Computed values

BaCm2Si2S8 (space group #9); r2SCAN; volume per atom: 24.6 Å^3/atom
Li8Ti4O11 (space group P1); r2SCAN+U; me* at 7° from c: 3.9 m0; effective electron mass at 14° to the a* axis: 4.8 m0; me* at 18° from b: 7.5 m0
Ir2ZnGa (space group P4/mmm); r2SCAN; elastic constant C11: 398 GPa; elastic constant C12: 150 GPa; elastic constant C13: 182 GPa; elastic constant C33: 367 GPa; elastic constant C44: 122 GPa; elastic constant C66: 89.9 GPa
CaLuNi2Al4 (space group #38); r2SCAN; interband ε2 at 0.5 eV: 69; interband ε2 at 0.75 eV: 37; interband ε2 at 1 eV: 24; interband ε2 at 1.25 eV: 19; interband ε2 at 1.5 eV: 19; interband ε2 at 2 eV: 17
Ca2LaAg9 (space group #166); r2SCAN; interband ε2 at 3 eV: 3.3; interband ε2 at 5 eV: 4.7
Ta3V2W4 (space group P-3m1); r2SCAN; 5d-projected local density of states at the Fermi level per eV per tantalum atom: 0.71; 3d-projected local density of states at the Fermi level per eV per vanadium atom: 0.97; 5d-projected local density of states at the Fermi level per eV per tungsten atom: 0.66
BaMnSe2 (space group P21/c); r2SCAN+rVV10; volume per atom: 30.9 Å^3/atom
BaIn (space group #139); r2SCAN; plasma energy: 2.74 eV; root mean square (RMS) electron velocity on the Fermi surface: 3.73 ×10⁵ m/s; electrical resistivity times electron MFP: 26.3 ×10⁻¹⁶ Ω m²; minimum plasma frequency: 1.98 eV; Drude plasma energy (maximum over directions): 3.83 eV; product of resistivity and electron mean free path along the most favourable axis: 13.8 ×10⁻¹⁶ Ω m²
Rb2Hg2Te2Se (space group #12); r2SCAN with spin–orbit coupling; SO split-off energy: 0.50 eV; spin-splitting energy ΔE (VB): 0.00 meV; spin-splitting coefficient αVB: 0.00 eV Å; conduction-electron spin splitting: 0.00 meV; spin-splitting strength α in the conduction band: 0.00 eV Å
BiMgSc2O6 (space group R3); r2SCAN; electron occupation of the 2p subshell per oxygen atom: 5.1; occupied O 2p band center relative to the valence band maximum: -2.89 eV
BaCaGaGe (space group Amm2); r2SCAN; real part ε1 of the complex permittivity for 633 nm light: 5.7; ε2 at 633 nm: 18
La3CoIn (space group R-3c); r2SCAN; interband ε2 at 0.5 eV: 59; interband ε2 at 0.75 eV: 58; interband ε2 at 1 eV: 29; interband ε2 at 1.25 eV: 23; interband ε2 at 1.5 eV: 21; interband ε2 at 2 eV: 17